Simulation summary

clean stepped Si(001)-2×1 with rebonded SB steps, reaction AsH2C(CH3)3(g) → AsHC(CH3)3* + H* (dissociative adsorption) at the two atoms of the upper terrace's last dimer (bare Si and bare Si), A = 4.73 nm² per surface cell / r2SCAN+rVV10 (remark: a bare dimer is flat rather than buckled in some state; a structure isn't fully relaxed; the steps were kept buckled, though a level form with spins is lower in some methods) / d_As-Si (new bond, final state): 2.38 Å / d_H-Si (new bond, final state): 1.49 Å